Calculated properties

A-lanthana, N incorporated on the O sublattice complexed with a H interstitial defect, charge -1, spin 1/2, on the O site with 6 La at a mean 2.73 Å, about C3v symmetry, nucleus: La with 6 O at 2.36 to 2.78 Å, 1 H at 2.38 Å and 1 N at 2.83 Å, 2.38 Å from the atom with the most spin, mean of 3 alike by PBEsol on HSE06 geometries (remark: hardly checked against measurements for such a metal; this charge is never the stable one; the orbital term is left out, and may be large; the isotropic part lacks core polarization) => A_iso(¹³⁹La) -6.63 MHz, b(¹³⁹La) (A∥ = a_iso + 2b) 5.13 MHz